DFT results

the transition state in the aqueous cleavage of the Zr-O bond of Zr(OH)3-OZr(OH)3 (a cluster model of ZrO2) by OH⁻, 6 further explicit waters, etchant at 1 mol/L, hydrolysis; at this point: Zr-O breaks
functional: ωB97M-V/SMD//B3LYP-D4
Wiberg bond index of the Zr–O bond to the leaving group: 0.06
IAO net charge q(Zr) of the central atom: 1.75 e
IAO charge on the leaving O: -0.86 e

the second intermediate in the aqueous cleavage of the Zr-O bond of Zr(OH)F2-OZr(OH)3 (a cluster model of ZrO2) by HF2⁻, 3 further explicit waters, etchant at 1 mol/L, a path on which the metal first binds the new group; at this point: with the bond whole and a new group other than water on the metal
functional: ωB97M-V/SMD//B3LYP-D4
Wiberg bond index of the Zr–O bond to the leaving group: 0.46
IAO net charge q(Zr) of the central atom: 1.85 e
IAO charge on the leaving O: -0.83 e

TS2 for Zr–O bond cleavage in ZrF3-OZr(OH)3 (ZrO2 cluster model) by aqueous HF2⁻, 3 further explicit waters, etchant at 1 mol/L, a path on which the metal first binds the new group; at this point: Zr-F forms and Zr-O breaks
functional: ωB97M-V/SMD//B3LYP-D4
Wiberg bond index of the Zr–O bond to the leaving group: 0.78
IAO net charge q(Zr) of the central atom: 1.82 e
IAO charge on the leaving O: -0.84 e
Zr-F WBO (bond being formed): 0.10

the fifth transition state in the aqueous cleavage of the Zr-O bond of Zr(OH)3-OZr(OH)3 (a cluster model of ZrO2) by H3PO4, no further explicit waters, etchant at 1 mol/L, a path on which the metal first binds the new group; at this point: Zr-O breaks
functional: ωB97M-V/SMD//B3LYP-D4
Wiberg bond index of the Zr–O bond to the leaving group: 0.07
IAO net charge q(Zr) of the central atom: 1.80 e
IAO charge on the leaving O: -0.81 e